When O on S's site in free-standing monolayer GaS is calculated with HSE06 hybrid DFT (remark: such sites, shapes and spins missed their lab check), the net spin magnetic moment (q = 0) is 0.0 μ_B, the d(O–Ga) to the nearest neighbour at q = 0 is 1.95 angstrom, the net atomic charge of O from Bader analysis, charge state 0 is -1.31 e, the net spin magnetic moment (q = -1) is 1 μ_B, the d(O–Ga) to the nearest neighbour at q = -1 is 1.95 angstrom and the net atomic charge of O from Bader analysis, charge state -1 is -1.31 e.

We ran scalar-relativistic MP2 on an isolated pair of neutral Ni and Kr atoms (lowest electronic state found, head-on collision, by centre-of-mass energy) (remark: not checked against measurements) and found that its classical turning point at 30 eV is 1.253 angstrom, its classical turning point at 100 eV is 1.006 angstrom, its classical turning point at 300 eV is 0.799 angstrom, its classical turning point at 1000 eV is 0.582 angstrom and its classical turning point at 3000 eV is 0.4042 angstrom.

We ran r2SCAN meta-GGA on an O atom (bonded to 3 Zn at 1.86 to 1.92 Å) (the higher in coupling of 2 such) in amorphous 1:3:6 indium-gallium-zinc oxide (undefected host, quenched structure no. 1) (remark: such values missed their lab check; a learned potential made the glass) and found that its oxygen-17 quadrupolar coupling C_Q is 4.51 MHz and its electric field gradient asymmetry parameter is 0.53.

When dissociation of adsorbed CCCC into 2 adsorbed C2 on the Si-terminated NbSi2(10-12) surface is calculated with RPBE//rev-vdW-DF2, the activation energy from the adsorbed reactant is 1.38 eV.

We ran r2SCAN+rVV10 on single Mo atom on freestanding pristine monolayer PtS2 in the 1T phase (remark: not checked against measurements) and found that its activation energy for penetration of the sheet from its lowest-energy site is 2.20 eV.

When magnesium- and zirconium-codoped wurtzite GaN, with 4.17% and 4.17% of cation sites occupied, respectively (0 GPa, Ga44Mg2Zr2N48 quasirandom supercell, single configuration) is calculated with r2SCAN+rVV10, the volumetric mass density is 5.962 g/cc, the effective polar-mode frequency perpendicular to the c-axis is 550 cm^-1 and the effective polar phonon frequency along c is 516 cm^-1.

When Nb2B3 (space group Cmcm) is calculated with rev-vdW-DF2 (remark: not checked against measurements), the Gibbs free energy of formation at 200 °C (harmonic approximation) is -0.774 eV atom⁻¹, the Gibbs free energy of formation at 300 °C (harmonic approximation) is -0.771 eV atom⁻¹ and the Gibbs free energy of formation at 400 °C (harmonic approximation) is -0.768 eV atom⁻¹.

We ran r2SCAN meta-GGA on V_O in low-density a-InGaZnO4 (4.75 g/cm³) (model 8 (168 atoms/cell)) (remark: a learned potential made the glass; not checked against measurements; the RPA puts such levels lower in energy; corrected for the glass's own relaxation) and found that its E_CBM − ε(+2/0), each charge state in its own ground-state site is -0.15 eV.

We ran scalar-relativistic Hartree-Fock on an isolated pair of neutral Cr and Pd atoms (lowest electronic state found, relative to the separate atoms) (remark: not checked against measurements) and found that its pair potential V(r) at r = 0.6 Å is 1004.7 eV, its pair potential V(r) at r = 0.7 Å is 551.7 eV, its pair potential V(r) at r = 0.8 Å is 317.1 eV, its pair potential V(r) at r = 0.9 Å is 190.8 eV, its pair potential V(r) at r = 1 Å is 118.6 eV and its pair potential V(r) at r = 1.1 Å is 75.45 eV.

When monoclinic (P21/c) Hf0.5Zr0.5O2 with Ge on 6.25% of the cation sites (clamped to the polar phase's (111) plane at +2% biaxial strain, in its own lowest orientation, one quasi-random Hf15Zr15Ge2O64 cell) is calculated with r2SCAN+rVV10, the effective coordination number (ECN) of O is 3.3 and the mean bond length around O is 2.110 angstrom.

We ran RPBE+D4 on interstitial C at the coincidence interface of Al-terminated θ-CuAl2(001) with two sheets of graphene (1 solute per 1.08 nm², 3:20 surface-cell coincidence, twist 15°, graphene strain 3.5% and -0.4%) (remark: not checked against measurements; an idealized interface, with no sites tried inside the graphene) and found that its most negative segregation energy from an interstitial site in bulk CuAl2 (negative if segregation is favoured) is 0.03 eV.

When gaseous TaCl3(OMe)⁻ (singlet, anion of: trichloro(methoxo)tantalum) is calculated with ωB97X-D3(BJ), the minimum Ta–Cl distance between central atom and ligand is 2.367 angstrom, the longest center-to-ligand Ta–Cl distance is 2.394 angstrom, the Ta–O interatomic distance is 1.882 angstrom, the Cl-Ta-Cl bond angle (min.) is 88 degrees, the maximum Cl-Ta-Cl angle is 180 degrees and the min ∠Cl-Ta-O is 87 degrees.

When rutile-type TiO2 with 1 Hf substituted for Ti per 8 formula units ((110) thin film, -2% in-plane biaxial strain, C2/m structure, parent rutile axes a ≤ b) is calculated with GGA-PBEsol (remark: the same calculation in r2SCAN+rVV10 missed its lab check; for one orientation of the dopants; r2SCAN+rVV10 missed a lab check of how strain shifts anatase's soft mode; undoped rutile TiO2 comes out much too soft), the ω_soft (E ∥ a) is 69 cm^-1, the soft TO mode frequency for E ∥ b is 69 cm^-1, the soft-mode frequency (E ∥ c) is 189 cm^-1, the Δε_soft/ε_ion along a is 0.11, the soft-mode dielectric strength normalised to the sum over all polar phonons (E ∥ b) is 0.11 and the Δε_soft/ε_ion along c is 0.69.

When dissociative electron attachment to gas-phase ZrOBr2 yielding Br⁻ and ZrOBr is calculated with ωB97M-V//ωB97X-D3(BJ) (remark: not checked against measurements), the thermochemical threshold Eth(0 K) is 1.16 eV.

We ran r2SCAN meta-GGA on interstitial H diffusion in W (space group No. 223) (highest-energy TS for 3D migration, H neighbors: 3 W) (remark: rough, from a coarse k-mesh) and found that its relaxation volume is 2.6 Å3.

We ran HSE06-D3(BJ)//r2SCAN+rVV10 on the reaction GeH3* → GeH* + H2(g) (elimination from an adsorbed fragment; the group's H leaves with one of its own H atoms) at two bonded surface atoms (Ge-GeH3 and Ge-H) on otherwise H-covered Ge(110) (1.36 nm² cell) (remark: not checked against measurements; a higher saddle may lie on the way; a lower path may exist; the saddle covers only part of the step; the surface rearranged as it relaxed) and found that its forward activation energy is 1.77 eV and its barrier for the back reaction of the adsorbed products is 0.38 eV.